Calculated properties

K2ScTlI6 in R3 / GGA-PBEsol / Debye temperature from elastic wave velocities 93.30 K
L12 trititanium aluminide / PET-OMAD-S (machine-learned potential) / Debye temperature from elastic wave velocities 421.2 K [measured: Ti0.75Al0.25 (alloy, α2): Debye temperature = 495 K (calorimetric, low-temperature calorimetry)]
MgPbSSe in R3m / GGA-PBEsol / Debye temperature from elastic wave velocities 267.7 K
BiAgCuKCl6 in R3, No. 146 / PET-OMAD-S (machine-learned potential) / Debye temperature from elastic wave velocities 98.35 K
AlCo2Si in Fm-3m, No. 225 / DFT-LDA / Debye temperature from elastic wave velocities 588.9 K
Ti2MoCu in Fm-3m / GGA-PBEsol / Debye temperature from elastic wave velocities 414.3 K
ScKTe2 in P6_3/mmc, No. 194 / DFT-LDA / Debye temperature from elastic wave velocities 228.0 K
TiMo2TaSi4 in Pmm2 / HISS / Debye temperature from elastic wave velocities 483.8 K